compound & symmetry & system & method & remark & result \\
\hline
hexagonal zinc telluride & P63mc, No. 186 & Bi_Zn defect, 1 of 18 replaced & r2SCAN & - & net spin magnetic moment per cell 0.979 μB; largest atomic spin magnetic moment 0.291 μB \\
GeO2 (germanium oxide) & Cc, No. 9 & (010)-oriented surface, slab thickness = 4.5 Å & HSE06 & - & electron affinity (EA) 4.1 eV \\
MgCdHg4Zn2Te8 & Cm & - & PBEsol & - & E_mix (ref. CdHg2ZnTe4 and MgHg2ZnTe4, both P3m1) 0.259 meV/atom \\
TiNi4P2 (001) & P42/mnm, No. 136 & slab thickness = 5.3 Å & SOGGA & doubtful: it includes the strain energy of another functional's geometry & surface energy σ 2.4 J m⁻² \\